Computed values

We ran r2SCAN meta-GGA on the (001) surface of Hf2Nb2C3 (C2/m) (5.3 Å film) and found that its density of states within about 0.2 eV of the Fermi level is 0.634 states/eV per atom.

We ran vdW-DF3-opt1 on orthorhombic HfZr2N (Cmc21) and found that its density of states within about 0.2 eV of the Fermi level is 0.678 states/eV per atom.

We ran HSE12s on the (100) surface of GdAu2Si2 (I4/mmm) (8.5 Å film) and found that its density of states within about 0.2 eV of the Fermi level is 0.382 states/eV per atom, its spin polarisation near the Fermi level is 31.09 % and its largest spin moment on one atom is 7.255 μB.

We ran HSE06 hybrid DFT on the (110) surface of Ca2MgAu (P4/mmm) (5.1 Å film) (remark: doubtful) and found that its density of states within about 0.2 eV of the Fermi level is 0.720 states/eV per atom.

We ran r2SCAN meta-GGA on a (10-10) slab of trigonal Ag5Cu4 (P31m) (8.3 Å thick) (remark: doubtful) and found that its density of states within about 0.2 eV of the Fermi level is 0.262 states/eV per atom.

When a (001) slab of tetragonal CeTeCl (P4/nmm) (8.1 Å thick) is calculated with PBEsol+SOC, the density of states within about 0.2 eV of the Fermi level is 2.625 states/eV per atom, the largest spin moment on one atom is 0.926 μB and the largest orbital moment on one atom, in size is 1.039 μB.

When a (001) slab of B20 CrGe (P213) (9.4 Å thick) is calculated with DFT-LDA (remark: doubtful), the density of states within about 0.2 eV of the Fermi level is 0.920 states/eV per atom, the spin polarisation near the Fermi level is 9.72 % and the largest spin moment on one atom is 0.989 μB.

When the (001) surface of CaAg3Ga3 (P21/m) (8.9 Å film) is calculated with r2SCAN meta-GGA, the density of states within about 0.2 eV of the Fermi level is 0.390 states/eV per atom.